crystal	symmetry	functional	hole mass (harmonic mean over directions) [m_e]
Cd2Zn3Se3Te2	R3m	r²SCAN	0.282